Computed values

Compound & Symmetry & Case & Functional & Remark & Result & measured \\
\hline
Ba3As2P4N8O6 & P-1 & - & GGA-PBEsol & - & speed of sound (shear waves, polycrystal) 3.126 km s⁻¹; Θ$_{D}$ (elastic) 433.9 K & - \\
Cs4SSe & R-3m & - & PET-OMAD-S+D3(BJ) (machine-learned potential) & - & lowest zone-center optical phonon frequency (negative if imaginary) 26.26 1/cm & - \\
tetragonal Sr$_{3}$CaBr$_{8}$ & I4/mmm & uniaxial ε_[001] = +3%, ε$_{⊥}$ = 0 & HSE & - & computed band gap E$_{g}$ 5.0 eV & - \\
rhombohedral Cu$_{2}$SnSb & R$\bar{3}$m & - & r²SCAN & - & formation enthalpy 0.2 eV per atom & - \\
triclinic RbSbCl$_{3}$F & P1 & - & r²SCAN & - & static dielectric constant 8 & - \\
Cd3HgTe4 & R3m & +0.75% uniaxial strain along [1-100] & Stillinger-Weber (force field) & without LO-TO splitting & highest-frequency Γ mode without LO–TO splitting 202 1/cm & - \\
tetragonal Pb$_{2}$Hg$_{3}$Te$_{5}$ & I$\bar{4}$m2 & - & GGA-PBEsol & doubtful: the gap is so narrow that the bands may be inverted & hole effective mass m$_{h}$* harmonically averaged over directions 0.371 m_0 & - \\
AgIn2Sn & Cm & - & BEEF-vdW & - & average v$_{F}$ 9.280 10⁵ m/s & - \\
tetragonal CsCaP & P4/nmm & - & LDA & - & computed E$_{g}$^dir 1.539 eV & - \\
tetragonal ScCuAg & I4mm & - & r²SCAN & - & volume per atom 17 Å³/atom & - \\
orthorhombic AlAsO$_{4}$ (aluminum orthoarsenate) & Cmcm & - & LDA & - & computed E$_{g}$^dir 3.004 eV & - \\
trigonal Sn$_{3}$C$_{2}$Si$_{3}$ & P3m1 & - & HSE & - & formation enthalpy 0.3 eV per atom & - \\
BeO & F-43m & +2% biaxial strain in the (110) plane & r²SCAN & - & calculated density 2.928 g cm⁻³; average nearest-neighbor distance 1.652 angstrom; shortest O–X distance (X in the first shell) 1.652 angstrom; largest O–ligand distance in the first coordination shell 1.677 angstrom; strain component in the direction normal to (110) -0.704 % & unstrained BeO (α, P63mc): density 3.01 g/cm³ \\
rhombohedral In$_{2}$O$_{3}$ (indium sesquioxide) & R$\bar{3}$ & shear strain of +1.5% between the [11$\bar{2}$0] and [1$\bar{1}$00] directions & GGA-PBEsol & - & E$_{strain}$ 0.693 meV per atom; shear stress τ 1.097 GPa & - \\
orthorhombic TaPt$_{2}$Cu & Pmmm & - & GGA-PBEsol & - & speed of sound (shear waves, polycrystal) 2.393 km s⁻¹; Θ$_{D}$ (elastic) 326.3 K & - \\
orthorhombic PdNi$_{3}$Si$_{4}$ & Amm2 & +2% biaxial strain in (100), no Poisson relaxation & r²SCAN & - & λ 0.306; electronic mean free path at room temperature 10.55 nm & - \\